Computed values

VRu3Ir2 in P-62m by phonons alone in PBEsol, at 300 K => electronic mean free path ℓ at T = 300 K 8.2 nm
rhombohedral Ti2CN in R-3m by phonons alone in PBEsol, at 300 K => electronic mean free path ℓ at T = 300 K 7.7 nm
ZrIr in Pnma by phonons alone in PBEsol, at 300 K => electronic mean free path ℓ at T = 300 K 5.4 nm
Sc11Tl2B20 in P-6m2 by phonons alone in PBEsol, at 300 K => electronic mean free path ℓ at T = 300 K 9.3 nm